Computed values

CrCo2Ge Heusler alloy, neutral cobalt monovacancy, 32-atom cell by DFT (PBEsol) => average DOS within approximately ±0.4 eV of the Fermi level 0.771 states/eV per atom, spin polarisation of the electronic states near the Fermi level 80.35 %, net magnetic moment of the simulation cell (spin only) 29 μB, maximum local spin moment 2.100 μB
BaPd3Ga2 (space group P6/mmm, No. 191), neutral gallium monovacancy, 36-atom cell by hybrid DFT (HSE06) => average DOS within approximately ±0.4 eV of the Fermi level 0.251 states/eV per atom
HfPdSi (space group P31m), neutral Pd-on-Si antisite (next to 3 Hf and 6 Pd), 27-atom cell by hybrid DFT (HSE06) (remark: doubtful: the average over energy may be far from the value at the Fermi level itself, and can even change the other way) => average DOS within approximately ±0.4 eV of the Fermi level 0.293 states/eV per atom
Ti4RhCo (space group P4/mmm), neutral Rh vacancy, 24-atom cell by hybrid DFT (HSE06) => average DOS within approximately ±0.4 eV of the Fermi level 0.534 states/eV per atom, spin polarisation of the electronic states near the Fermi level 10.67 %, maximum local spin moment 1.569 μB